DFT results

* Ge8S3Se4Te (Pm, #6), neutral S vacancy (site 2 of 3), 32-atom supercell, referenced to the pure elements: r2SCAN+rVV10 formation energy 2.53 eV
* MoRu4Al3 (I4/mmm), neutral Ru-on-Mo antisite, 32-atom cell, from the pure elements: PET-OMAD-S (machine-learned potential) formation energy 1.40 eV
* BaNiSe2O8 (R-3, #148), neutral interstitial O, 36-atom supercell, referenced to the pure elements: DFT (PBEsol) formation energy 2.12 eV
* MnPdP (P4/nmm, #129), neutral P vacancy, 24-atom supercell, referenced to the pure elements: r2SCAN meta-GGA formation energy 2.21 eV
* Li5HF4 (R-3m, #166), neutral Li vacancy (site 2 of 3), 40-atom supercell, referenced to the pure elements: AM05 (remark: doubtful: it includes the strain energy of another functional's geometry) formation energy 3.77 eV
* Mg3Ru3Ga2B (P-62m, #189), neutral Mg antisite on the Ru site, 27-atom supercell, referenced to the pure elements: DFT (PBEsol) formation energy 0.52 eV
* Nb2AlSb3 (P-4m2, #115), neutral interstitial Sb, 24-atom supercell, referenced to the pure elements: DFT (PBEsol) formation energy 6.07 eV
* ZnTe (P-3m1, #164), neutral Te antisite on the Zn site, 36-atom supercell, Zn-rich conditions: r2SCAN+D4 formation energy 3.52 eV
* AgAl (C2/m, #12), neutral Al antisite on the Ag site (next to 8 Ag and 4 Al), 24-atom supercell, Ag-rich conditions: MACE-MPA-0 (machine-learned potential) formation energy 0.31 eV
* Rh2CoAl4 (P4/mmm, #123), neutral Rh antisite on the Co site, 28-atom supercell, referenced to the pure elements: PET-OMat-S (machine-learned potential) formation energy -1.00 eV
* TiVSi4 (C2/m, #12), neutral vanadium vacancy, 36-atom supercell, referenced to the pure elements: AM05 (remark: doubtful: it includes the strain energy of another functional's geometry) formation energy 1.70 eV
* Hf4Ir3Cu (Pmm2, #25), neutral Ir vacancy (site 1 of 3), 32-atom supercell, referenced to the pure elements: PET-OMAD-S (machine-learned potential) formation energy 2.58 eV
* Sn2Sb2Se5 (P-3m1, #164), neutral Se antisite on the Sb site, 36-atom supercell, referenced to the pure elements: rVV10 formation energy 1.31 eV
* In3AlN4 (Pmn21, #31), neutral N vacancy (site 1 of 4), 32-atom supercell, referenced to the pure elements: r2SCAN meta-GGA formation energy 1.80 eV
* La6TaO12 (R-3), neutral Cu interstitial, 38-atom cell, from the pure elements: SevenNet-0 (machine-learned potential) formation energy -0.36 eV
* HfZr2PtTe8 (P3m1), neutral Te vacancy (site 3 of 8), 36-atom cell, from the pure elements: SOGGA (remark: doubtful: it includes the strain energy of another functional's geometry) formation energy 2.54 eV
* CaYPd6 (P4/mmm, #123), neutral Y antisite on the Pd site (next to 4 Ca and 8 Pd), 32-atom supercell, referenced to the pure elements: r2SCAN-L (remark: doubtful: it includes the strain energy of another functional's geometry) formation energy -0.59 eV
* In3P2As (P63mc, #186), neutral P vacancy (site 1 of 2), 36-atom supercell, referenced to the pure elements: HSE06 hybrid DFT (remark: doubtful: it includes the strain energy of another functional's geometry) formation energy 3.08 eV
* FeCo2PtNi4 (Pmmm, #47), neutral Ni antisite on the Co site, 32-atom supercell, referenced to the pure elements: r2SCAN meta-GGA formation energy 0.02 eV
* Ga3AlAsSb3 (P1), neutral Sb vacancy (site 2 of 3), 32-atom cell, from the pure elements: DFT (PBEsol) formation energy 2.70 eV
* MoNiB2 (P21/m, #11), neutral C interstitial, 32-atom supercell, referenced to the pure elements: DFT-LDA (remark: doubtful: it includes the strain energy of another functional's geometry) formation energy 2.93 eV
* Ca2Rh3NiGa4 (P-4m2), neutral Ga-on-Rh antisite (4-fold site), 30-atom cell, from the pure elements: DFT (PBEsol) formation energy 1.14 eV
* MgZn5SSe5 (Cm), neutral Se vacancy (site 1 of 5), 36-atom cell, from the pure elements: PET-MAD-S 1.6 (machine-learned potential) formation energy 4.05 eV
* SrCa2YPt (P4/mmm), neutral Sr vacancy, 30-atom cell, from the pure elements: WC (remark: doubtful: it includes the strain energy of another functional's geometry) formation energy 1.38 eV